Simulation summary

1. atomic I adsorbed on Ni-terminated δ-Ni2Si(100) (axes b < a < c) precovered with 13.4 Si per nm², 1.05 nm² cell: rev-vdW-DF2 (remark: the surface itself rearranges) adsorbate net charge from Bader charge analysis -0.47 e, adsorbate-induced work function change -0.05 eV, top harmonic vibrational frequency of the adsorbed species 138 cm^-1
2. SiMe4 adsorbed on bare GaN(10-10), coverage 1.01 per nm², intact: rev-vdW-DF2//r²SCAN+rVV10 (remark: not checked against measurements) adsorption energy (negative if bound) -0.61 eV
3. In-Ga-Zn oxide (amorphous, 4:1:1 metal atomic ratio), In atom (bonded to 5 O; to 6 O without the defect; 2.80 Å from the defect) at an O vacancy holding two H (charge 0; as two H on metals; the missing O was bonded to 3 In and 1 Zn; nearest metals In at 2.2 Å, Zn at 2.2 Å, In at 2.3 Å, In at 2.5 Å and Ga at 3.2 Å): DFT (r2SCAN) (remark: not checked against measurements; a learned potential made the glass; with the core hole its sign may differ) In 1s BE shift (initial state only) vs. mean In BE of the defect-free film 0.28 eV, initial-state In 1s core-level binding energy shift relative to the same atom in the defect-free structure 0.07 eV
4. alpha-alumina, Li atom occupying an Al lattice site, net spin 0 μB at charge 0 and 1 μB at charge -1: HISS (remark: one vibration describes it poorly; from an extrapolated curve; such barriers missed their lab check, and real ones can be far lower) electron capture barrier from Marcus theory (initial charge state 0) 0.57 eV, Marcus hole-capture barrier, q = -1 0.43 eV
5. fourth transition state in the aqueous cleavage of the Si-O bond of Si(OH)3-OGa(OH)2(H2O) (a cluster model of a silicate of Ga) by HF with H3O⁺, 3 further explicit waters, etchant at 1 mol/L, its parts already together, associative path; at this point: H transfer: B3LYP-D4/C-PCM abs(ν_imag) 613 cm^-1
6. In-Ga-Zn oxide (amorphous, 2:1:1 metal atomic ratio), In atom (neighbours O at 2.08, 2.15, 2.18, 2.18, 2.22 and 2.30 Å; nearest metal Zn at 2.93 Å; 4.99 Å from the defect) at an O vacancy holding one H (charge 0; as H on metal; the missing O was bonded to 2 In and 1 Ga; nearest metals In at 1.7 Å, Ga at 2.0 Å, In at 2.2 Å, Zn at 3.8 Å and In at 3.9 Å): DFT (r2SCAN) (remark: a learned potential made the glass; it may ionize in a larger cell; this form is never the stable one in HSE06) local s spin magnetization inside the PAW sphere 0.001 electrons, l = 1 projected spin population in the atom's PAW augmentation sphere 0.000 electrons, local d spin magnetization in the PAW sphere 0.000 electrons
7. amorphous gallium-zinc oxide (2:1 Ga:Zn), O atom (bonded to 1 Ga and 2 Zn; 3.19 Å from the defect) at an O vacancy (charge 0; the missing O was bonded to 3 Ga; nearest metals Ga at 1.3 Å, Ga at 1.8 Å, Ga at 2.9 Å, Zn at 3.4 Å and Ga at 3.5 Å): LAK on r²SCAN geometries (remark: such values missed their lab check; a learned potential made the glass; includes a lasting rearrangement of the glass) C_Q(¹⁷O) 3.57 MHz
8. Mn substituting for Ni at the Σ9 (221)[1-10] symmetric tilt grain boundary in CsCl-type NiAl, one solute atom per 0.74 nm²: RPBE (remark: not checked against measurements) lowest segregation energy, referenced to a substitutional site in bulk NiAl (negative values favour segregation) -0.43 eV
9. amorphous indium-gallium oxide (1:2 In:Ga), In atom (neighbours O at 2.10, 2.19, 2.20, 2.26 and 2.30 Å; H at 1.80 Å; nearest metal Ga at 3.03 Å; 1.8 Å from the defect) at an O vacancy with one H 2.3 Å away (charge -1; as H on metal; the missing O was bonded to 1 In and 3 Ga; the metals nearest to the vacant site are Ga at 1.6 Å, Ga at 1.7 Å, Ga at 2.3 Å, In at 2.7 Å and Ga at 3.3 Å): r²SCAN ΔSCF (remark: not checked against measurements; a learned potential made the glass; metals trap two of the electrons, and in HSE06 such forms are almost never as stable as charge +1; without the cell's charged background, about 0.2 eV higher per unit of positive charge) XPS chemical shift ΔEb of the In 3d level relative to its mean in the defect-free film -0.43 eV
10. Ga dangling bond (backed by three N) with Si in place of the Ga near the interface of SiO2 on GaN(1-100), 0.6 Å into the GaN from interface 1: TASK (remark: one site in one model; the same calculation in HSE06 missed its lab check) (+2/+1) charge transition level above the VBM of GaN 1.19 eV, (+1/0) charge transition level above the VBM of GaN 2.68 eV
11. Ge (germanium), substitutional O, charge -1, 1 unpaired electron, O relaxed off the site, like an interstitial beside a vacancy: HSE06 (partly with r²SCAN force constants) + T-matrix (remark: not checked against measurements; leaves out scattering by the defect's spin or reorientation; from a small supercell, whose images affect the defect strongly; rough, as an atom is too loosely held to be harmonic) lowest resonant phonon-scattering frequency, sharp or broad, from the scattering phase shifts 1.5 THz
12. rutile tin dioxide, Hg atom occupying a Sn lattice site, charge +1, spin 1/2, about C2h symmetry, nucleus: Sn with 6 O at 2.05 to 2.11 Å, 3.65 Å from the atom with the most spin, mean of 4 alike: r²SCAN on HSE06 geometries N↑ − N↓ in the atom's Voronoi cell 0.000 electrons
13. the reaction Si2H6* → 2 SiH3* on Mo(321) precovered with 7.2 Cl per nm², 1.11 nm² cell: r²SCAN+rVV10//rev-vdW-DF2 (remark: not checked against measurements; the layer rearranges into a higher form than its reference, and a lower one may exist; an adsorbed state may be short-lived; it may split as it lands) ΔE_rxn (species adsorbed separately) -3.03 eV
14. low-cristobalite SiO2(101) carrying 4.9 single (Q³) SiOH groups per 100 Å², reaction O-Ti(C5H5)(NMe2)2* + H2O → O-Ti(C5H5)(NMe2)(OH)* + HNMe2 (co-reactant's ligand exchange; following O-H* + TiCp(NMe2)3 → O-Ti(C5H5)(NMe2)2* + HNMe2; the grafted Ti is bonded to one O of the surface), 1.63 nm² cell: HSE06-D3(BJ)//r²SCAN+rVV10 with a ωB97M-V cluster correction (remark: r2SCAN+rVV10 missed its lab check on barriers; a higher saddle may lie on the way; a lower path may exist) Ea (from the adsorbed state) 1.02 eV, saddle-point energy relative to the reactant asymptote 0.26 eV, back-reaction barrier from the surface-bound products 0.71 eV
15. Cu (copper) in Fm-3m, no. 225, substitutional Mn-Ru pair (both on Cu sites), 108-site supercell: DFT (r2SCAN) (remark: not checked against measurements; only an order of magnitude, with no vibrational entropy) log₁₀ Keq for the pairing reaction X + Y ⇌ XY at 100 °C (dilute limit, concentrations normalized per host atom) 3.9, log₁₀ Keq for the pairing reaction X + Y ⇌ XY at 400 °C (dilute limit, concentrations normalized per host atom) 2.7
16. surface reaction C2H5* → CH3* + CH2* on η2 CuAl(001) (Al/Cu termination, b < c < a setting): rev-vdW-DF2 (remark: not checked against measurements) ΔE_rxn (species adsorbed separately) 0.05 eV